Q: What does Boltzmann equation in r2SCAN+U+rVV10 give for AlCrCl6 (space group C2)?
A: The coherence fraction κ_C/κ_L at 300 K (r2SCAN+U, BTE) is 1.96 % and the frequency-normalised mean phonon broadening at 300 K in r2SCAN+U with van der Waals interactions is 1.1 %.

Q: What does Boltzmann equation in r2SCAN+U give for columbite cobalt niobate?
A: The coherence fraction κ_C/κ_L at 300 K (r2SCAN+U, BTE) is 11.66 % and the r2SCAN+U BTE mode-averaged phonon linewidth normalized by frequency at 300 K is 2.00 %.

Q: What does Boltzmann equation in r2SCAN+U give for Sc2TiO5 (space group Cmc21)?
A: The coherence fraction κ_C/κ_L at 300 K (r2SCAN+U, BTE) is 6.48 %, the lattice thermal conductivity anisotropy κ_max/κ_min at 300 K (r2SCAN+U, BTE) is 1.22, the lowest directional κ_L at 300 K (r2SCAN+U, phonon BTE) is 8.36 W/m·K, the r2SCAN+U BTE mode-averaged phonon linewidth normalized by frequency at 300 K is 2.12 % and the κ_l,avg (300 K, phonon BTE, r2SCAN+U) is 9.58 W/m·K.

Task: estimate the Boltzmann equation in r2SCAN+U result for CaCu2V2O8 (space group P21/c).
Answer: coherence fraction κ_C/κ_L at 300 K (r2SCAN+U, BTE) 31.00 % and mean fractional phonon linewidth ⟨Γ/ω⟩ at T = 300 K from r²SCAN+U 2.6 %

Task: estimate the Boltzmann equation in r2SCAN+U result for Ca2NiWO6 (space group P21/c).
Answer: coherence fraction κ_C/κ_L at 300 K (r2SCAN+U, BTE) 9.39 % and mean fractional phonon linewidth ⟨Γ/ω⟩ at T = 300 K from r²SCAN+U 2.1 %

Task: estimate the Boltzmann equation in r2SCAN+U result for Ba2Cu(AsO4)2 (space group C2/m).
Answer: coherence fraction κ_C/κ_L at 300 K (r2SCAN+U, BTE) 10.00 % and r2SCAN+U BTE mode-averaged phonon linewidth normalized by frequency at 300 K 3.10 %

Task: estimate the Boltzmann equation in r2SCAN+U result for NaGdCu6O8 (space group Pm-3).
Answer: coherence fraction κ_C/κ_L at 300 K (r2SCAN+U, BTE) 4.44 % and mean fractional phonon linewidth ⟨Γ/ω⟩ at T = 300 K from r²SCAN+U 1.4 %

Task: estimate the Boltzmann equation in r2SCAN+U+rVV10 result for orthorhombic nickel arsenate.
Answer: coherence fraction κ_C/κ_L at 300 K (r2SCAN+U, BTE) 3.00 % and r2SCAN+U BTE mode-averaged phonon linewidth normalized by frequency at 300 K 1.20 %

Task: estimate the Boltzmann equation in r2SCAN+U result for Zn2NiTa2O8 (space group C2/c).
Answer: coherence fraction κ_C/κ_L at 300 K (r2SCAN+U, BTE) 10.53 % and r2SCAN+U BTE mode-averaged phonon linewidth normalized by frequency at 300 K 2.34 %

Q: What does Boltzmann equation in r2SCAN+U give for Pr2NiZrO6 (space group P21/c)?
A: The coherence fraction κ_C/κ_L at 300 K (r2SCAN+U, BTE) is 10.00 % and the mean fractional phonon linewidth ⟨Γ/ω⟩ at T = 300 K from r²SCAN+U is 2.6 %.

Q: What does Boltzmann equation in r2SCAN+U give for SrMgV(PO4)2 (space group P-1)?
A: The coherence fraction κ_C/κ_L at 300 K (r2SCAN+U, BTE) is 15.00 % and the r2SCAN+U BTE mode-averaged phonon linewidth normalized by frequency at 300 K is 2.60 %.

Task: estimate the Boltzmann equation in r2SCAN+U result for Cr2O(PO4) (space group C2/c).
Answer: coherence fraction κ_C/κ_L at 300 K (r2SCAN+U, BTE) 7.05 % and r2SCAN+U BTE mode-averaged phonon linewidth normalized by frequency at 300 K 1.84 %

Q: What does Boltzmann equation in r2SCAN+U+rVV10 give for TiGeO4 (space group Cmmm)?
A: The coherence fraction κ_C/κ_L at 300 K (r2SCAN+U, BTE) is 1.70 %, the lowest directional κ_L at 300 K (r2SCAN+U, phonon BTE) is 19.05 W/m·K, the lattice thermal conductivity anisotropy κ_max/κ_min at 300 K (r2SCAN+U, BTE) is 1.77, the r2SCAN+U BTE mode-averaged phonon linewidth normalized by frequency at 300 K is 1.79 % and the average lattice thermal conductivity at 300 K (dispersion-corrected r2SCAN+U) is 24.72 W/m·K.

Task: estimate the Boltzmann equation in r2SCAN+U result for LiNiVO4 (lithium nickel vanadate) (space group Imma).
Answer: coherence fraction κ_C/κ_L at 300 K (r2SCAN+U, BTE) 5.49 % and mean fractional phonon linewidth ⟨Γ/ω⟩ at T = 300 K from r²SCAN+U 2.5 %

Task: estimate the Boltzmann equation in r2SCAN+U result for MnZrO3 (space group R3c).
Answer: coherence fraction κ_C/κ_L at 300 K (r2SCAN+U, BTE) 6.18 % and mean fractional phonon linewidth ⟨Γ/ω⟩ at T = 300 K from r²SCAN+U 2.6 %

Q: What does Boltzmann equation in r2SCAN+U give for α-quartz BeF2 (space group P3121)?
A: The coherence fraction κ_C/κ_L at 300 K (r2SCAN+U, BTE) is 16.00 %, the lattice thermal conductivity anisotropy κ_max/κ_min at 300 K (r2SCAN+U, BTE) is 1.51, the lowest directional κ_L at 300 K (r2SCAN+U, phonon BTE) is 2.36 W/m·K, the r2SCAN+U BTE mode-averaged phonon linewidth normalized by frequency at 300 K is 4.00 % and the mean phonon thermal conductivity κ_ph at 300 K calculated using r2SCAN with a Hubbard U correction is 2.77 W/m·K.